## SiHF(a) → SiH(a) + F(a) on the W(110) facet
optB88-vdW//rev-vdW-DF2 results
remark: not checked against measurements
ΔEr (each adsorbed species calculated separately): 0.15 eV

## free-standing (111) slab of monoclinic (P21/c) ZrO2 with 5 cation layers, double-sided HF adsorption, 4 per side per 49 Å² cell
one-shot HSE06 on r²SCAN+rVV10 orbitals and geometries results
remark: not checked against measurements; sensitive to the arrangement of H
ionization potential change ΔI compared with the bare slab (bulk valence band top to vacuum level, both faces averaged): 0.66 eV